TiN(001)/a-HfO₂/TiN(001) (+5.2 O/nm²), Ti atom (bonded to 1 O at 1.80 Å and 5 N at 2.09 to 2.24 Å; bonded to the added O; in the electrode's outer plane) at interstitial O (1.8 Å into the amorphous HfO2 from the electrode's outer plane) in a stack by r²SCAN ΔSCF (remark: atoms' shifts narrowly missed their lab check; one small model of the interface; the stack has a lower, rebuilt form; includes a wider rearrangement of the stack; atoms move off their sites) -> core-level Ti 2p binding-energy shift (relative to the same atom without the defect) 0.00 eV
rutile titanium dioxide, hafnium substitutional on titanium, charge 0, atom: Ti with 6 O at 1.92 to 2.01 Å, 3.0 Å from the defect by r²SCAN ΔSCF (remark: such values missed their lab check, which had only other elements) -> core-level Ti 2p binding-energy shift (relative to the perfect crystal) -0.07 eV, initial-state part of the Ti 2p shift (relative to the perfect crystal) -0.10 eV, final-state (screening) part of the Ti 2p shift (relative to the perfect crystal) 0.03 eV